First-principles data

Crystal & Space group & System & Method & Result & measured \\
\hline
zircon-type BiVO$_4$ & - & ε$_{biax}$ = +1.6% in the (001) plane & r2SCAN meta-GGA & lowest zone-center optical phonon frequency (negative if imaginary) 44.47 cm^-1; direction-averaged optical dielectric constant 5.216; polarization-averaged long-wavelength refractive index 2.284; birefringence (n$_e$ − n$_o$) 0.333 & unstrained BiVO4 (phase not stated): refractive index = 2.45 (single crystal, at 670 nm, mean refractive index) \\
La4Cu3Ge & Pmm2 & +1.6% biaxial strain in the (001) plane & DFT (PBEsol) & lowest zone-center optical phonon frequency (negative if imaginary) 16.82 cm^-1 & - \\
Ti3AlC & Pm-3m & +0.75% uniaxial strain along [110] & HSEsol & lowest zone-center optical phonon frequency (negative if imaginary) 219.7 cm^-1 & - \\
ThCr2Si2-type SrCo$_2$Si$_2$ & - & ε$_{biax}$ = +0.5% in the (001) plane & DFT (PBEsol) & lowest zone-center optical phonon frequency (negative if imaginary) 161.9 cm^-1 & - \\